{"compound": "near-interface interstitial H atom in the pseudomorphic Al0.25Ga0.75As-on-GaAs(001) stack", "system": "distance from interface 1 5.7 Å into GaAs, charge +1 structure bonded to 1 As + 1 Ga, charge -1 structure bonded to 1 Ga", "method": "HISS", "remark": "one site in one model; shallow levels aren't counted; its depth differs with its charge", "stable defect charge at EF − EV = 0, with EV that of GaAs [e]": 1, "stable charge state at the CBM of GaAs [e]": -1}
{"compound": "H-containing As vacancy near the interface of Al2O3 on an As-terminated GaAs(001) surface", "system": "interface 1 (Al2O3 on the upper As-terminated GaAs(001) face), 0.7 Å into the GaAs", "method": "TASK", "remark": "one site in one model; shallow levels aren't counted; a stable charge may be missing; its depth differs with its charge", "stable defect charge at EF − EV = 0, with EV that of GaAs [e]": 0.00, "stable charge state at the CBM of GaAs [e]": -1}